Σ9 [1-10] ATGB with (5 5 11) and (1 1 13) boundary planes in Ir (fcc) by DFT (r2SCAN) -> radius of the largest interstitial hole, to the nearest nucleus 2.09 Å
diamond-structure Si asymmetric tilt GB (Σ = 3, GB planes (11-1) and (-1-15), tilt axis [1-10]) by DFT (r2SCAN) (remark: a lower structure may exist) -> radius of the largest interstitial hole, to the nearest nucleus 3.03 Å
Sigma 57 (871)[-111] symmetrical tilt GB in molybdenum with the bcc structure by DFT (r2SCAN) -> radius of the largest interstitial hole, to the nearest nucleus 2.04 Å
[1-100] symmetric tilt grain boundary with (22-41) boundary plane in hcp Hf by DFT (r2SCAN) (remark: may depend on the cell's size) -> radius of the largest interstitial hole, to the nearest nucleus 2.33 Å
asymmetric 52.2° grain boundary (3 -4 0)/(2 -11 10) (Σ75) in CsCl-type RhAl by DFT (r2SCAN) -> radius of the largest empty sphere, measured to the nearest nucleus 2.23 Å
(530) symmetric tilt boundary between bcc Ta grains with a Σ17 misorientation about [001] by DFT (r2SCAN) -> radius of the largest interstitial hole, to the nearest nucleus 2.10 Å
Σ5 (310)[001] symmetric tilt grain boundary in CsCl-type RuAl by DFT (r2SCAN) -> radius of the largest interstitial hole, to the nearest nucleus 2.05 Å
the (41-53) twin boundary in WC-type MoP by DFT (r2SCAN) -> radius of the largest interstitial hole, to the nearest nucleus 2.29 Å